At the MN15-L level, intermetallic Fe7Sn [I4/mmm] (-3% uniaxial strain along [001]) shows an average DOS within approximately ±0.2 eV of the Fermi level of 0.505 states/eV per atom, a spin polarization P close to the Fermi level of -45.49 % and a largest atomic spin magnetic moment of 2.833 Bohr magnetons.
According to r2SCAN, intermetallic FeIr8 [I4/mmm] (+2% biaxial strain in the (001) plane) (remark: doubtful: the average over energy may be far from the value at the Fermi level itself, and can even change the other way) has an average DOS within approximately ±0.2 eV of the Fermi level of 0.904 states/eV per atom.
According to optB86b-vdW, intermetallic Cu3Li [Pm-3m] has an average DOS within approximately ±0.2 eV of the Fermi level of 0.323 states/eV per atom, a modulus of rigidity (Hill average) of 39.03 GPa, a VRH-averaged elastic modulus E of 103.5 GPa, a C11 of 124.7 GPa, a C12 of 86.36 GPa and a C44 of 62.57 GPa.
According to HISS, Ir4AgCu [Amm2] has an average DOS within approximately ±0.2 eV of the Fermi level of 0.548 states/eV per atom.
According to r2SCAN, intermetallic MgNi4Ga3 [R-3m] (at 8 GPa) has an average DOS within approximately ±0.2 eV of the Fermi level of 0.422 states/eV per atom.
At the r²SCAN+rVV10 level, Sn2SiPTe2 [P-4m2] (on the lattice of Ti2SiPTe2) shows an average DOS within approximately ±0.2 eV of the Fermi level of 0.416 states/eV per atom.
At the optPBE-vdW level, Ti2ScN (titanium scandium nitride) [R3m] (on the lattice of Ti2InN) shows an average DOS within approximately ±0.2 eV of the Fermi level of 0.846 states/eV per atom and a Fermi velocity averaged over the Fermi surface of 1.992 10⁵ m/s.
According to r²SCAN+rVV10, BaRu2SnO6 (barium ruthenium tin oxide) [P4/mmm] has an average DOS within approximately ±0.2 eV of the Fermi level of 0.283 states/eV per atom, a spin polarization P close to the Fermi level of -43.75 % and a largest atomic spin magnetic moment of 1.484 Bohr magnetons.
According to PBEsol, intermetallic Mn3Fe2Ni2 [Imm2] (at 20 GPa) (remark: doubtful) has an average DOS within approximately ±0.2 eV of the Fermi level of 1.204 states/eV per atom, a spin polarization P close to the Fermi level of 2.35 % and a largest atomic spin magnetic moment of 1.425 Bohr magnetons.
According to LDA, quaternary Heusler GaCoFeMn has an average DOS within approximately ±0.2 eV of the Fermi level of 1.094 states/eV per atom, a Fermi velocity averaged over the Fermi surface of 1.031 10⁵ m/s, a spin polarization P close to the Fermi level of 88.63 % and a largest atomic spin magnetic moment of 2.535 Bohr magnetons.
At the r²SCAN+D3(BJ) level, SbSe [Imm2] (-4.5% biaxial strain in the (010) plane, other dimensions held) shows an average DOS within approximately ±0.2 eV of the Fermi level of 0.105 states/eV per atom, a strain energy of 53.60 meV atom⁻¹ and an average in-plane normal stress (+ tensile, − compressive) of -7.609 GPa.
At the LDA level, Co2ZrSi2 [I4/mmm] (+3% biaxial strain in the (100) plane) shows an average DOS within approximately ±0.2 eV of the Fermi level of 0.514 states/eV per atom, a strain energy of 25.12 meV atom⁻¹ and an average in-plane normal stress (+ tensile, − compressive) of 9.877 GPa.